Q: What does rev-vdW-DF2 give for the reaction Mo(CH2CHCH2)Cp(CO)2* + O* → Mo(CH2CHCH2)(CO)2* + cyclo[CH(O)CHCHCHCH]* on Mo(321) (remark: this method puts whole depositions too far uphill)?
A: The Δ_rE for separately adsorbed species is 0.43 eV.

Task: estimate the DFT-HSE06 result for W on Pb's site in Pb2ZrTiO6 [R3m] (on the 3a site with 9 O neighbours at a mean 2.77 Å).
Answer: shortest W–O separation, defect charge 0 2.01 Å, magnitude of the W displacement from its lattice site for defect charge 0 1.28 Å, shortest W–O separation, defect charge -3 2.09 Å, magnitude of the W displacement from its lattice site for defect charge -3 1.44 Å, shortest W–O separation, defect charge -4 2.11 Å and magnitude of the W displacement from its lattice site for defect charge -4 1.51 Å

Task: estimate the HISS + one-dimensional multiphonon theory with HSE06 coupling result for Nb on Hf's site in monoclinic HfO2 [P21/c] (net spin 1 μB at charge 0 and 2 μB at charge -1) (remark: such values missed their lab check badly, and real capture can be far faster).
Answer: direct multiphonon electron capture cross-section at room temperature, charge state 0 5.2e-16 cm²

Q: What does rev-vdW-DF2 give for MoCl₅/Ru(0001), clean surface (coverage 0.99 per nm², intact) (remark: the same calculation in r2SCAN+rVV10 missed its lab check)?
A: The adsorption energy E_ads (negative = exothermic) is -5.31 eV.

Task: estimate the LAK on r2SCAN geometries result for a Zn atom (bonded to 4 O; 3.60 Å from the defect) at an O vacancy holding one H (charge -1; as H on metal; the missing O was bonded to 1 In, 1 Ga and 1 Zn; nearest metals Ga at 1.8 Å, Zn at 2.1 Å, In at 2.7 Å, In at 3.0 Å and Zn at 3.0 Å) in amorphous In-Ga-Zn oxide (In:Ga:Zn = 5:1:6) (remark: such values missed their lab check; a learned potential made the glass; it may ionize in a larger cell; metals trap two of the electrons, and in HSE06 such forms are almost never as stable as charge +1; includes a lasting rearrangement of the glass).
Answer: ⁶⁷Zn NQCC (C_Q) 25.8 MHz

Q: What does ωB97M-V//ωB97X-D3(BJ) give for gaseous Rh(NH2)3⁻ (anion of: triamidorhodium)?
A: The GS spin multiplicity is 2.

Q: What does one-shot HSE06 on r2SCAN+rVV10 orbitals and geometries give for a substrate-free ZrO₂ film 8 cation layers thick, cut parallel to the (1̄01) plane of the monoclinic P21/c crystal (with 3 HF taken up on each face per 35 Å² cell) (remark: not checked against measurements; sensitive to the arrangement of H; the k-mesh can miss a band edge)?
A: The electron affinity from the bulk CBM, averaged over both surfaces is 3.39 eV.

Q: What does ωB97M-V//ωB97X-D3(BJ) give for the gas-phase dissociative ionization e⁻ + TiCp2Cl2 → TiCp2Cl + Cl⁺ + 2 e⁻ (remark: not checked against measurements)?
A: The thermochemical threshold at 0 K is 15.94 eV.